Computed values

[the study of adsorption in BEEF-vdW (on RPBE's structures)] triclinic Fe7Co4Ga (001) (P-1): standard deviation of the hydrogen adsorption energy over the BEEF-vdW ensemble = 0.07 eV, standard deviation of the chlorine adsorption energy over the BEEF-vdW ensemble = 0.14 eV, BEEF-vdW ensemble standard deviation of E_ads(H) − E_ads(Cl) = 0.15 eV
[the study of adsorption in BEEF-vdW (on RPBE's structures)] tetragonal VZnAl2 (112) (I4/mmm), slab: large: standard deviation of the hydrogen adsorption energy over the BEEF-vdW ensemble = 0.11 eV, Bayesian error estimate for the OH adsorption energy (BEEF-vdW) = 0.27 eV, BEEF-vdW ensemble spread of the difference between the H* and OH* binding energies = 0.21 eV
[the study of adsorption in BEEF-vdW (on RPBE's structures)] Ni5IrIn3Sn3 (Pmm2), (100) surface: standard deviation of the hydrogen adsorption energy over the BEEF-vdW ensemble = 0.10 eV, standard deviation of the sulfur adsorption energy over the BEEF-vdW ensemble = 0.21 eV, BEEF-vdW ensemble standard deviation of E_ads(H) − E_ads(S) = 0.14 eV
[the study of adsorption in BEEF-vdW (on RPBE's structures)] ScIr7 (Fm-3m), (111) surface: standard deviation of the hydrogen adsorption energy over the BEEF-vdW ensemble = 0.10 eV, Bayesian error estimate for the CH3 adsorption energy (BEEF-vdW) = 0.12 eV, BEEF-vdW ensemble spread of the difference between the H* and CH3* binding energies = 0.08 eV
[the study of adsorption in BEEF-vdW (on RPBE's structures)] rhombohedral Ta2Cr2C3 (10-17) (R-3m), slab: large: standard deviation of the hydrogen adsorption energy over the BEEF-vdW ensemble = 0.16 eV
[the study of adsorption in BEEF-vdW (on RPBE's structures)] orthorhombic ZrIrSi (101) (Pnma): standard deviation of the hydrogen adsorption energy over the BEEF-vdW ensemble = 0.06 eV
[the study of adsorption in BEEF-vdW (on RPBE's structures)] orthorhombic Ni5IrIn3Pb3 (100) (Pmm2): standard deviation of the hydrogen adsorption energy over the BEEF-vdW ensemble = 0.09 eV, standard deviation of the sulfur adsorption energy over the BEEF-vdW ensemble = 0.20 eV, BEEF-vdW ensemble standard deviation of E_ads(H) − E_ads(S) = 0.13 eV
[the study of adsorption in BEEF-vdW (on RPBE's structures)] Ti2Si (I4/mcm), (101) surface: standard deviation of the hydrogen adsorption energy over the BEEF-vdW ensemble = 0.08 eV, standard deviation of the sulfur adsorption energy over the BEEF-vdW ensemble = 0.20 eV, BEEF-vdW ensemble standard deviation of E_ads(H) − E_ads(S) = 0.20 eV
[the study of adsorption in BEEF-vdW (on RPBE's structures)] cubic FeIr3 (111) (Pm-3m): standard deviation of the hydrogen adsorption energy over the BEEF-vdW ensemble = 0.09 eV, standard deviation of the oxygen adsorption energy over the BEEF-vdW ensemble = 0.15 eV, BEEF-vdW ensemble standard deviation of E_ads(H) − E_ads(O) = 0.12 eV
[the study of adsorption in BEEF-vdW (on RPBE's structures)] tetragonal Ti5NbFe4 (001) (P4/mmm): standard deviation of the hydrogen adsorption energy over the BEEF-vdW ensemble = 0.09 eV, Bayesian error estimate for the OH adsorption energy (BEEF-vdW) = 0.24 eV, BEEF-vdW ensemble spread of the difference between the H* and OH* binding energies = 0.15 eV
[the study of adsorption in BEEF-vdW (on RPBE's structures)] orthorhombic Mn4Fe3Al (001) (Pmmm), slab: large: standard deviation of the hydrogen adsorption energy over the BEEF-vdW ensemble = 0.09 eV, standard deviation of the sulfur adsorption energy over the BEEF-vdW ensemble = 0.16 eV, BEEF-vdW ensemble standard deviation of E_ads(H) − E_ads(S) = 0.13 eV
[the study of adsorption in BEEF-vdW (on RPBE's structures)] rock-salt tantalum(IV) carbide (100), slab: large: standard deviation of the hydrogen adsorption energy over the BEEF-vdW ensemble = 0.20 eV